Computed values

## CsPt (P6_3/mmc)
r2SCAN results
shear modulus: 11 GPa
Young's modulus: 31 GPa

## AlSi28C3 (I-43m)
r2SCAN results
shear modulus: 63 GPa
Young's modulus: 157 GPa

## NaTlTe (P4/nmm)
r²SCAN+rVV10 results
shear modulus: 9 GPa
Young's modulus: 24 GPa

## Hf3Te (P4/nmm)
r²SCAN+rVV10 results
shear modulus: 40 GPa
Young's modulus: 98 GPa

## LaGeBi (Cmcm)
r²SCAN+rVV10 results
shear modulus: 41 GPa
Young's modulus: 101 GPa

## Ga2AlAsSe3 (Cm)
r²SCAN+rVV10 results
shear modulus: 29 GPa
Young's modulus: 72 GPa

## ScRh7 (Fm-3m)
r2SCAN results
shear modulus: 134 GPa
Young's modulus: 339 GPa

## Nd5Ni6In11 (Cmmm)
r2SCAN results
shear modulus: 44 GPa
Young's modulus: 113 GPa

## Zr4PdCd (P4/mmm)
PBEsol results
shear modulus: 37 GPa
Young's modulus: 100 GPa

## Ca4RuN4 (P-1)
r2SCAN results
shear modulus: 51 GPa
Young's modulus: 130 GPa

## Zr3AlC (Pm-3m)
r²SCAN+rVV10 results
shear modulus: 87 GPa
Young's modulus: 217 GPa

## Sc5Si3 (P6_3/mcm)
r2SCAN results
shear modulus: 77 GPa
Young's modulus: 180 GPa

## La2AlGe3 (Imm2)
r2SCAN results
shear modulus: 32 GPa
Young's modulus: 84 GPa

## Ti4AlCO2 (P6_3/mmc)
r2SCAN results
shear modulus: 123 GPa
Young's modulus: 305 GPa

## BaRh2B2 (I4/mmm)
r2SCAN results
shear modulus: 55 GPa
Young's modulus: 139 GPa

## HfPt2 (Cmcm)
r2SCAN results
shear modulus: 61 GPa
Young's modulus: 168 GPa

## Nb2PdSn (Immm)
r2SCAN results
shear modulus: 50 GPa
Young's modulus: 137 GPa

## Tc5Si3 (I4/mcm)
PBEsol results
shear modulus: 107 GPa
Young's modulus: 284 GPa

## La2Al2Ge (Cmcm)
r2SCAN results
shear modulus: 46 GPa
Young's modulus: 112 GPa

## CaAg2Se2 (P-3m1)
r2SCAN results
shear modulus: 24 GPa
Young's modulus: 63 GPa

## Sc2TeS (R3m)
r2SCAN results
shear modulus: 55 GPa
Young's modulus: 137 GPa

## Mg3CdS4 (P-43m)
r2SCAN results
shear modulus: 20 GPa
Young's modulus: 54 GPa

## GdCoAl5 (Cmcm)
r²SCAN+rVV10 results
shear modulus: 24 GPa
Young's modulus: 65 GPa

## LiInSi2O6 (C2/c)
r2SCAN results
shear modulus: 62 GPa
Young's modulus: 157 GPa